## V4CH3 (space group R-3m)
r2SCAN meta-GGA results
ωp: 3.18 eV
r.m.s. Fermi speed: 2.32 ×10⁵ m/s
product of resistivity and mean free path: 12.1 ×10⁻¹⁶ Ω m²
lowest Drude plasma frequency: 2.54 eV
Drude plasma energy (maximum over directions): 3.45 eV
resistivity–mean free path product along the best axis: 10.4 ×10⁻¹⁶ Ω m²

## Ni3Pt (space group Pmmn)
r2SCAN meta-GGA results
ωp: 5.36 eV
r.m.s. Fermi speed: 3.31 ×10⁵ m/s
product of resistivity and mean free path: 8.00 ×10⁻¹⁶ Ω m²
lowest Drude plasma frequency: 4.85 eV
Drude plasma energy (maximum over directions): 5.68 eV
resistivity–mean free path product along the best axis: 5.99 ×10⁻¹⁶ Ω m²

## CuNi15Ge4 (space group P4/mmm)
r2SCAN meta-GGA results
ωp: 2.34 eV
r.m.s. Fermi speed: 1.80 ×10⁵ m/s
product of resistivity and mean free path: 19.7 ×10⁻¹⁶ Ω m²
lowest Drude plasma frequency: 1.60 eV
Drude plasma energy (maximum over directions): 2.63 eV
resistivity–mean free path product along the best axis: 15.5 ×10⁻¹⁶ Ω m²

## LaIr2Sb2 (space group P4/nmm)
r2SCAN meta-GGA results
ωp: 3.66 eV
r.m.s. Fermi speed: 4.31 ×10⁵ m/s
product of resistivity and mean free path: 17.0 ×10⁻¹⁶ Ω m²
lowest Drude plasma frequency: 2.74 eV
Drude plasma energy (maximum over directions): 4.04 eV
resistivity–mean free path product along the best axis: 14.5 ×10⁻¹⁶ Ω m²

## CaCr3(BO3)4 (space group R32)
r²SCAN+U results
ωp: 0.75 eV
r.m.s. Fermi speed: 0.96 ×10⁵ m/s
product of resistivity and mean free path: 86.4 ×10⁻¹⁶ Ω m²
lowest Drude plasma frequency: 0.71 eV
Drude plasma energy (maximum over directions): 0.84 eV
resistivity–mean free path product along the best axis: 69.7 ×10⁻¹⁶ Ω m²

## GaRhRuHf (space group F-43m)
r2SCAN meta-GGA results
ωp: 1.81 eV
r.m.s. Fermi speed: 4.81 ×10⁵ m/s
product of resistivity and mean free path: 78.5 ×10⁻¹⁶ Ω m²

## La5Fe2Cu (space group I4/mcm)
r2SCAN meta-GGA results
ωp: 1.93 eV
r.m.s. Fermi speed: 2.13 ×10⁵ m/s
product of resistivity and mean free path: 30.3 ×10⁻¹⁶ Ω m²
lowest Drude plasma frequency: 1.86 eV
Drude plasma energy (maximum over directions): 2.07 eV
resistivity–mean free path product along the best axis: 27.8 ×10⁻¹⁶ Ω m²

## AgRh3Mg4 (space group I4/mmm)
r2SCAN meta-GGA results
ωp: 5.40 eV
r.m.s. Fermi speed: 7.76 ×10⁵ m/s
product of resistivity and mean free path: 13.9 ×10⁻¹⁶ Ω m²
lowest Drude plasma frequency: 5.01 eV
Drude plasma energy (maximum over directions): 5.58 eV
resistivity–mean free path product along the best axis: 12.8 ×10⁻¹⁶ Ω m²

## GaMn5V4 (space group P4/mmm)
r2SCAN meta-GGA results
ωp: 2.96 eV
r.m.s. Fermi speed: 3.71 ×10⁵ m/s
product of resistivity and mean free path: 24.6 ×10⁻¹⁶ Ω m²
lowest Drude plasma frequency: 0.16 eV
Drude plasma energy (maximum over directions): 3.62 eV
resistivity–mean free path product along the best axis: 16.4 ×10⁻¹⁶ Ω m²

## Ca2PdAu3Ga4 (space group P-4m2)
r2SCAN meta-GGA results
ωp: 5.16 eV
r.m.s. Fermi speed: 7.23 ×10⁵ m/s
product of resistivity and mean free path: 14.0 ×10⁻¹⁶ Ω m²
lowest Drude plasma frequency: 2.48 eV
Drude plasma energy (maximum over directions): 6.07 eV
resistivity–mean free path product along the best axis: 10.2 ×10⁻¹⁶ Ω m²

## ZrInS2 (space group R3m)
r2SCAN meta-GGA results
ωp: 3.65 eV
r.m.s. Fermi speed: 4.83 ×10⁵ m/s
product of resistivity and mean free path: 19.4 ×10⁻¹⁶ Ω m²
lowest Drude plasma frequency: 1.68 eV
Drude plasma energy (maximum over directions): 4.31 eV
resistivity–mean free path product along the best axis: 14.0 ×10⁻¹⁶ Ω m²

## AuPd7La4 (space group P-1)
r2SCAN meta-GGA results
ωp: 2.22 eV
r.m.s. Fermi speed: 3.01 ×10⁵ m/s
product of resistivity and mean free path: 33.1 ×10⁻¹⁶ Ω m²
lowest Drude plasma frequency: 1.80 eV
Drude plasma energy (maximum over directions): 2.57 eV
resistivity–mean free path product along the best axis: 25.1 ×10⁻¹⁶ Ω m²